Simulation summary

* PdPt2Si [Pnma, No. 62], neutral V_Pd defect: r2SCAN vacancy-induced Δμ_tot 0.00 μ_B
* Ni3Cu [I4/mmm], neutral Ni vacancy: r2SCAN vacancy-induced Δμ_tot -0.46 μ_B
* ZnPdHf6 [Pm-3, No. 200], neutral V_Zn defect: r2SCAN+rVV10 vacancy-induced Δμ_tot 0.00 μ_B
* Mg3CoO4 [Pm-3m], neutral O vacancy: r2SCAN+U vacancy-induced Δμ_tot 0.00 μ_B
* TiMn4N5 [I4/mmm, No. 139], neutral V_N defect: r2SCAN vacancy-induced Δμ_tot 0.38 μ_B
* Zn2Mg9As4Te5 [I-4m2, No. 119], neutral V_Te defect: r2SCAN+rVV10 vacancy-induced Δμ_tot 0.00 μ_B
* Al2Fe3Si4 [Cmcm, No. 63], neutral V_Al defect: r2SCAN vacancy-induced Δμ_tot 0.00 μ_B
* CuLaO3 [R-3c, No. 167], neutral V_Cu defect: r2SCAN vacancy-induced Δμ_tot 0.47 μ_B
* Ga4Ag4HfSc7 [P-43m, No. 215], neutral V_Ga defect: r2SCAN vacancy-induced Δμ_tot 0.43 μ_B
* Zr8Ba7CsO24 [Pm-3m, No. 221], neutral V_O defect: r2SCAN vacancy-induced Δμ_tot 0.00 μ_B
* Pb6S5 [C2/m], neutral S vacancy: r2SCAN+rVV10 vacancy-induced Δμ_tot 0.00 μ_B
* OsRuEr4 [C2/c, No. 15], neutral V_Os defect: r2SCAN (remark: 4f moments left out) vacancy-induced Δμ_tot 0.00 μ_B